Computed values

1. Ru(0001) with its terrace covered by 8.9 O per nm², etch step *RuO + *O → RuO2(g) (the Ru is an adatom, and takes O from the terrace), simulation cell with a 1.01 nm² cross-section parallel to the surface: RPBE//r2SCAN+rVV10 (remark: not checked against measurements; a structure isn't fully relaxed; its electronic state is in doubt; the open-shell product is less sure) overall energy barrier, desorption included (largest energy rise from any state to any later state) 2.71 eV
2. inward hopping of H at the Ir (111) facet, 1.7 H nm⁻², initial state: lowest-energy site ≤ 2.15 Å deep, final state: lowest-energy site 2.15–4.3 Å deep: BEEF-vdW on rescaled rev-vdW-DF2 geometries effective barrier for the overall process, ZPE not included 0.33 eV
3. outward O diffusion at Si-terminated C54 TiSi2(111), axes a < b < c, 1.5 O atoms/nm², from its most stable site 2.15 to 4.3 Å deep to that up to 2.15 Å deep: rev-vdW-DF2 (remark: not checked against measurements; the clean surface is partly reconstructed) effective barrier for the overall process, ZPE not included 0.48 eV, shift in activation energy due to zero-point vibrations -0.03 eV, attempt frequency ν_0 (T = 300 °C) 7.9e+12 s⁻¹
4. outward diffusion of C at the Si-terminated IrSi(011) surface, axes b < a < c, 1.3 C atoms/nm², from its most stable site 2.15 to 4.3 Å deep to that up to 2.15 Å deep: BEEF-vdW on rescaled rev-vdW-DF2 geometries (remark: not checked against measurements; a whole plane shifted sideways, so it may depend on the slab's size) effective barrier for the overall process, ZPE not included 1.43 eV
5. H-covered 4H-SiC(11-20), reaction H(g) + H* → H2(g) (abstraction by a radical) at a surface Si atom, cell cross-section 1.07 nm² parallel to the surface: ωB97M-V//r2SCAN+rVV10 with a CCSD(T) cluster correction (remark: r2SCAN+rVV10 missed its lab check on barriers; no saddle was found) overall activation energy, largest rise from any state to a later one, with desorption included 0.08 eV
6. Nb(110) with 0.8 F per nm² on its terrace, etch step *NbF3 + *F → NbF4(g) (the Nb is an adatom, and takes F from the terrace), 1.23 nm² cell: r2SCAN+rVV10 (remark: not checked against measurements; a higher saddle may lie on the way; the open-shell product is less sure) overall energy barrier, desorption included (largest energy rise from any state to any later state) 3.91 eV
7. hydroxylated monoclinic-phase HfO2(-111) with a terminal OH density of 2.3 nm⁻², a bridging OH density of 2.3 nm⁻² and 2.3 H2O per nm², etch step *Hf + *OH + HF(g) + NH3(g) → *Hf-F + H2O(g) + NH3(g) (HF turning OH into H2O, with NH3 as the proton's relay), simulation cell with a 1.31 nm² cross-section parallel to the surface: HSE06-D3(BJ)//r2SCAN+rVV10 (remark: not checked against measurements; a better way to the gas may need less; a higher saddle may lie on the way; the saddle covers only a later part of the step) overall energy barrier, desorption included (largest energy rise from any state to any later state) 1.85 eV
8. Si(001)-(2×1):Cl, reaction Ge2H6(g) + Cl* → GeH3* + GeH3Cl(g) (exchange with a surface group; the two bonds swap partners) at a surface Si atom, cell cross-section 2.36 nm² parallel to the surface: rev-vdW-DF2//r2SCAN+rVV10 (remark: not checked against measurements; includes a rearrangement after desorption) overall activation energy, largest rise from any state to a later one, with desorption included 2.22 eV
9. W(110) with its terrace covered by 3.5 F per nm², etch step *WF + *F → WF2(g) (the W is an adatom, and takes F from the terrace), simulation cell with a 1.13 nm² cross-section parallel to the surface: rev-vdW-DF2//r2SCAN+rVV10 (remark: not checked against measurements; its electronic state is in doubt) overall energy barrier, desorption included (largest energy rise from any state to any later state) 6.28 eV
10. outward diffusion of B at the Rh(111) surface, 1.8 B atoms/nm², from its most stable site up to 2.15 Å deep to that on the surface: BEEF-vdW on rescaled rev-vdW-DF2 geometries (remark: not checked against measurements) effective barrier for the overall process, ZPE not included 1.53 eV
11. NiAl(110), terrace coverage 1.1 F/nm², etch step *NiF + *F → NiF2(g) (the Ni is an adatom, and takes F from the terrace), simulation cell with a 0.92 nm² cross-section parallel to the surface: rev-vdW-DF2//r2SCAN+rVV10 (remark: not checked against measurements; the open-shell product is less sure; the saddle may be that of another motion) overall energy barrier, desorption included (largest energy rise from any state to any later state) 3.64 eV
12. C diffusion away from the bulk at the Si-terminated CoSi2(111) surface, 2.0 C nm⁻², initial state: lowest-energy site 2.58–5.16 Å deep, final state: lowest-energy site ≤ 2.58 Å deep: BEEF-vdW on rescaled rev-vdW-DF2 geometries (remark: not checked against measurements; the thin clean slab is slightly more stable with its upper planes slid; a whole plane shifted sideways, so it may depend on the slab's size; metastable, as a structure with a displaced host atom lies lower; the saddle leads to a state with a displaced host atom) effective barrier for the overall process, ZPE not included 0.60 eV
13. (110)-oriented rutile TiO2 whose chlorinated surface holds 2.6 terminal and 2.6 bridging Cl ligands per square nanometre, etch step *TiCl2 + *O + HF(g) + H2O(g) → *TiCl2-F + *O-H + H2O(g) (HF splitting its H-F bond over TiCl2 and O, with H2O as the proton's relay), initial bond lengths of one Ti at the site: Ti–O 1.83, 1.84, 1.96, 2.01 Å and Ti–Cl 2.47, 2.50 Å, 1.15 nm² cell: RPBE//r2SCAN+rVV10 (remark: not checked against measurements; a barrierless path may exist; a higher saddle may lie on the way; includes the strain of a crowded layer; other bonds change too; sensitive to the slab's thickness; the barrier may be largely the molecule's release from another site; the saddle covers only a later part of the step) overall energy barrier, desorption included (largest energy rise from any state to any later state) 0.88 eV
14. hydroxylated (101) surface of α-cristobalite SiO2, 4.9 OH nm⁻², all single silanols, reaction O-SiH2(NEt2)* + H → O-SiH(NEt2)* + H2 (hydrogen abstraction by a radical; following O-H* + SiH2(NEt2)2 → O-SiH2(NEt2)* + HNEt2; the grafted Si is bonded to one O of the surface), cell cross-section 1.63 nm² parallel to the surface: HSE06-D3(BJ)//r2SCAN+rVV10 (remark: not checked against measurements; no saddle was found) overall activation energy, largest rise from any state to a later one, with desorption included 0.07 eV
15. Ge(110), with one H on each top Ge atom, etch step (*Ge)(*GeH)2GeH + HBr(g) → (*Ge)(*GeH)2GeBr + H2(g) (HBr replacing H), 1.36 nm² cell: RPBE//r2SCAN+rVV10 (remark: r2SCAN+rVV10 missed its lab check on barriers; includes a rearrangement after desorption) overall activation energy (maximum energy rise from any state to any later state, desorption included) 1.19 eV
16. near-surface B migration away from the bulk at stepped Mo(321), 1.8 boron atoms per square nanometer, reaching the best surface site from the best buried site no deeper than 2.15 Å: rev-vdW-DF2 (remark: not checked against measurements) effective barrier for the overall process, ZPE not included 1.12 eV, shift in activation energy due to zero-point vibrations -0.04 eV, attempt frequency ν_0 (T = 300 °C) 1e+13 s⁻¹
17. Cu(100) with 5.9 Cl per nm² on its terrace, etch step *CuCl + *Cl → CuCl2(g) (the Cu is an adatom, and takes Cl from the terrace), 1.01 nm² cell: r2SCAN+rVV10 (remark: not checked against measurements; the open-shell product is less sure) overall energy barrier, desorption included (largest energy rise from any state to any later state) 3.66 eV
18. outward diffusion of H at the Al/Sc-terminated Al3Sc(111) surface, the most weakly bound atom of an adsorbed layer of 10.3 H atoms/nm² (9 per cell), with the others left on the surface, from its most stable site 2.15 to 4.3 Å deep to that up to 2.15 Å deep: RPBE on rescaled rev-vdW-DF2 geometries (remark: not checked against measurements) effective barrier for the overall process, ZPE not included 0.06 eV
19. outward diffusion of H at the Pt(111) surface, 2.1 H atoms/nm², from its most stable site up to 2.15 Å deep to that on the surface: r2SCAN+rVV10 on rescaled rev-vdW-DF2 geometries effective barrier for the overall process, ZPE not included 0.12 eV
20. Si(001)-(2×1):H with one Sb atom immediately below the reaction site, which is itself not part of the H coverage, reaction Cl* + H* → HCl(g) (recombinative desorption) at neighbouring atoms of two dimers in one row (Si-Cl and Si-H), cell cross-section 2.36 nm² parallel to the surface: r2SCAN+rVV10 (remark: this method missed its lab check on barriers; its electronic state is in doubt) overall activation energy, largest rise from any state to a later one, with desorption included 2.09 eV
21. AlN(10-10), with one NH2 on each top Al and one H on each top N, reaction NH2* + aniline → NHPh* + NH3 (surface group's replacement), 0.93 nm² cell: r2SCAN+rVV10 (remark: not checked against measurements; a lower path may exist; includes a rearrangement after desorption) overall activation energy (maximum energy increase from any state to any later state, including desorption) 1.54 eV
22. inward silicon diffusion at Al3Ta(110) (Al-terminated), 1.4 Si atoms/nm², from its most stable site on the surface to that 2.15 to 5 Å deep: RPBE on rescaled rev-vdW-DF2 geometries (remark: not checked against measurements; metastable, as a structure with a displaced host atom lies lower; a lower minimum on the outer side makes the barrier from there higher; the saddle leads to a state with a displaced host atom) effective barrier for the overall process, ZPE not included 3.01 eV
23. stepped silicon (001)-(2×1) surface, nonrebonded SB edge structure, all other surface sites capped by H, reaction Br* + H* → HBr(g) (recombinative desorption) at two neighbouring atoms of a step's edge (Ge-Br and Ge-H), cell cross-section 4.73 nm² parallel to the surface: RPBE//r2SCAN+rVV10 (remark: r2SCAN+rVV10 missed its lab check on barriers; a spin crossing wasn't calculated; a state with two lone dangling bonds may have a lower, spin-polarized form; its electronic state is in doubt; the saddle may be that of another motion) overall activation energy, largest rise from any state to a later one, with desorption included 1.88 eV
24. outward hopping of H atoms at the NiSi(010) surface with Ni/Si termination, axes b < a < c, 1.7 H atoms/nm², from its most stable site 2.15 to 4.3 Å deep to that up to 2.15 Å deep: rev-vdW-DF2 (remark: not checked against measurements) effective barrier for the overall process, ZPE not included 0.16 eV, shift in activation energy due to zero-point vibrations 0 eV, attempt frequency ν_0 (T = 300 °C) 1e+13 s⁻¹